Computed values

Q: What does r2SCAN+rVV10 give for CO adsorbed on a fluorinated hexagonal La2O3(0001) surface carrying 15.0 F atoms per nm² (0.83 intact molecules per nm²) (remark: one of several forms of this termination; the surface is metastable, as it has a lower form)?
A: The shortest bond length between an C atom of the adsorbate and an La atom of the surface is 2.96 angstrom and the largest change in carbon-oxygen bond length on adsorption is -0.004 angstrom.